GFN1-xTB (tight binding) gives GeSi5N8 (Pm) (+3% uniaxial strain along [010]) a volume of 11.7 Å³/atom.
DFT-PBE gives ordered Cd0.5Zn0.5S (P3m1) (-1.2% biaxial strain in the (0001) plane) a volume of 22.6 Å³/atom.